DFT results

Cs2AuAs (space group Cmcm) / DFT (LDA) / V/N: 33.2 A^3/atom
Y3PdAg2 (space group P-3m1), Li substituting for Pd, 1 in 6 / HISS / electronic density of states near the Fermi level (within about 0.4 eV): 0.549 states/eV per atom
Zr3Ti5PN7 (space group C2), far pair / DFT-r2SCAN (remark: doubtful: the reference from which the result counts may be unsound) / pair interaction energy (negative = attractive): -0.420 eV
Sc2IrCo (space group Fm-3m), Co_Ir (q = 0) defect, 32-atom cell, from the pure elements / PET-OMat-S (machine-learned potential) / E_form: 1.50 eV